At the PW91 level, Ag4MgGe (space group P-6m2) shows a formation energy per atom of -0.03 eV atom⁻¹.

At the PBE+D3(BJ) level, Ag₂CuBr₃ (space group No. 164) shows a formation energy per atom of -0.42 eV atom⁻¹.

According to RPBE, GeSb₂S₄ (space group No. 119) has a formation energy per atom of -0.10 eV atom⁻¹.

According to DFT-PBE, Mo₆Mn₆P₇ (space group No. 174) has a formation energy per atom of -0.51 eV atom⁻¹.

According to DFT-PBE, InB₂P₃ (space group No. 44) (remark: doubtful: it includes the strain energy of another functional's geometry) has a formation energy per atom of -0.10 eV atom⁻¹.

At the DFT-PBEsol level, Hf2CoNiSi2 (space group R3m) shows a formation energy per atom of -0.71 eV atom⁻¹.

According to optB88-vdW, Sn₇Si₅ (space group No. 5) has a formation energy per atom of 0.13 eV atom⁻¹.

According to DFT-PBE, SrAl2HfO6 (space group P4/mmm) has a formation energy per atom of -2.92 eV atom⁻¹.

At the LAK level, NiPtGeSi (space group Pmn21) (remark: doubtful: it includes the strain energy of another functional's geometry) shows a formation energy per atom of -0.37 eV atom⁻¹.

At the DFT (LDA) level, ordered HgS₀.₅Se₀.₂₅Te₀.₂₅ (space group No. 156) shows a formation energy per atom of -0.19 eV atom⁻¹.

At the PW91 level, Zr₄Nb₂CN₅ (space group No. 164) (remark: doubtful: it includes the strain energy of another functional's geometry) shows a formation energy per atom of -1.56 eV atom⁻¹.

According to DFT-PBE, CuInTe2 (space group C2/m) has a formation energy per atom of -0.12 eV atom⁻¹. Experiment gives CuInTe2 (I-42d) a formation enthalpy of -107.1 kJ/mol, or -0.2775 eV/atom.

At the DFT-PBEsol level, Mg₄SnZnO₆ (space group No. 10) shows a formation energy per atom of -2.15 eV atom⁻¹.

According to PET-OMat-S (machine-learned potential), VFe₂ (space group No. 164) has a formation energy per atom of 0.11 eV atom⁻¹.

According to PET-OMAD-S (machine-learned potential), Rb₃Ag₃Bi₂ (space group No. 187) has a formation energy per atom of 0.14 eV atom⁻¹.

According to TPSS, NbZr₂N₃ (space group No. 164) has a formation energy per atom of -1.56 eV atom⁻¹.

According to rev-vdW-DF2, ordered W₀.₂₅Mo₀.₇₅Se₂ (space group No. 44) has a formation energy per atom of -0.61 eV atom⁻¹.

At the MACE-MPA-0+D3(BJ) (machine-learned potential) level, LiOH (lithium hydroxide) (space group No. 129) shows a formation energy per atom of -1.73 eV atom⁻¹. In the lab, it shows a formation enthalpy of -484.9 kJ/mol (tetragonal, 298 K).

According to PET-OMat-S (machine-learned potential), VGe₂Sb (space group No. 160) has a formation energy per atom of 0.19 eV atom⁻¹.

According to DFT (LDA), In4GaP5 (space group I-4m2) has a formation energy per atom of -0.24 eV atom⁻¹.

At the WC level, Ba₂Au₂CS (space group No. 187) (remark: doubtful: it includes the strain energy of another functional's geometry) shows a formation energy per atom of -0.21 eV atom⁻¹.

According to rev-vdW-DF2, Al4Se3S (space group P3m1) has a formation energy per atom of -0.80 eV atom⁻¹.

According to DFT (LDA), IrTe₂ (iridium ditelluride) (space group No. 164) has a formation energy per atom of -0.19 eV atom⁻¹.

According to PET-OMat-S (machine-learned potential), SbI₄ (space group No. 74) (remark: doubtful: it includes the strain energy of another functional's geometry) has a formation energy per atom of -0.28 eV atom⁻¹.